Formula  Space group  Case  Functional  Remark  Result
orthorhombic ordered In$_{0.5}$Al$_{0.5}$N  #33  (010) slab, 10.0 Å slab  TPSS  doubtful: it includes the strain energy of another functional's geometry  surface energy per unit area 1.83 J/m2
Sc3Te2S2  P-1  Br substituting for S, 1 in 10  HSE06 hybrid DFT  -  density of states N(E) averaged over approximately E$_F$ ± 0.4 eV 0.290 states/eV per atom